DFT results

At the GGA-PBEsol level, AsIn6N2PSb2 (Cm) shows a volume of 25 Å³ per atom.

According to DFT-LDA, Cd substituting for Al in Nb5Al (C2/m) (1 in 4) (remark: doubtful: it includes the strain energy of another functional's geometry) has a substitution energy of 1.0 eV.

According to HSE, AgAlSSe (Cc) has a calculated band gap of 2.7 eV.

According to r²SCAN, a neutral Ni vacancy (next to 8 Ni and 4 Pd) in WPdNi6 (P4/mmm) (32-atom cell, from the pure elements) (remark: doubtful: the reference from which the result counts may be unsound) has a formation energy of 1.2 eV.

At the DFT-LDA level, a thin (0001)-oriented layer of Fe (about 8 Å thick, with Ag for the outermost Fe) shows a density of states within about 0.2 eV of the Fermi level of 0.951 states/eV per atom, a spin polarisation near the Fermi level of 26.90 % and a largest spin moment on one atom of 0.482 μB.

According to HSE, a neutral Zr vacancy in ZrIrIn5 (P4/mmm) (28-atom cell) has a density of states within about 0.4 eV of the Fermi level of 0.284 states/eV per atom.

According to BEEF-vdW, an isolated sheet of BiIn2Sb3Te9 (Cm) (1 layer) has an electron affinity of 4.9 eV.

According to DD-r2SCANH, a neutral P vacancy in GaBPAs (R3m) (under -1.2% of biaxial strain in the (0001) plane (on the ordered crystal's own axes), 28-atom cell) has a calculated gap between filled and empty levels of 0.638 eV, a net spin moment of the cell of 1 μB and a largest spin moment on one atom of 0.314 μB.

According to HSE, SNAS (Al3NbO14Si2Sr3) has a median energy of the optical transitions of 12.25 eV.

According to PET-OMAD-S (machine-learned potential), the point defect Br_{Te} (site 2 of 3) in ordered ZnSe0.5Te0.5 (Cm) (1 in 9) has a substitution energy of -0.1 eV.

At the SevenNet-l3i5 (machine-learned potential) level, the point defect V_{Zn} (q = 0) (site 1 of 2) in CaPt2Zn (C2/m) (36-atom cell, from the pure elements) shows a formation energy of 1.7 eV.

At the r²SCAN level, MgO4SiZn (P2/m) shows a formation energy of -2.5 eV per atom.

At the optB88-vdW level, the point defect Pd_{In} (site 1 of 2) in In3Te4 (R-3m) (1 in 12) shows a density of states within about 0.4 eV of the Fermi level of 0.340 states/eV per atom.

According to GGA-PBEsol, the (100) surface of Pd3Se (Cmcm) (3.8 Å film) has a work function of 4.5 eV.

According to HSE12s, the point defect Cd_{Ga} (site 2 of 3) in Au3Ba2Ga4Ge (C222) (1 in 12) has a density of states within about 0.4 eV of the Fermi level of 0.436 states/eV per atom.

At the GGA-PBEsol level, the (100) surface of FeRuSi (Cmcm) (7.6 Å film) shows a net magnetic moment of 0.9 μB per atom.